DFT results

We ran HSE on Zn on the Al site (ZnAl) in 2H-AlN (charge +1, spin 1, about Cs symmetry, nucleus: Al with 4 N at 1.87 to 1.90 Å, 1.9 Å from the atom with the most spin, mean of 2 alike) (remark: the isotropic part lacks core polarization) and found that its ²⁷Al principal hyperfine constant A$_{ii}$ (smallest in magnitude) is -11.4 MHz, its aluminum-27 A-tensor principal value ranked second by magnitude is -13.1 MHz and its principal ²⁷Al hyperfine coupling of largest magnitude is -13.4 MHz.